Calculations on an In atom (with a share of the trapped electrons; neighbours O at 2.14, 2.14 and 2.18 Å; nearest metal In at 2.96 Å; 1.87 Å from the defect) at an O vacancy (charge 0; the missing O was bonded to 3 In; nearest metals In at 1.9 Å, In at 2.0 Å, In at 3.0 Å, Zn at 3.3 Å and In at 3.6 Å) in low-density amorphous InGaZnO4 (4.75 g/cm³) with r2SCAN ΔSCF (remark: not checked against measurements; a learned potential made the glass) yield an indium 3d core-level binding energy minus its mean value in the film without defects of -0.60 eV.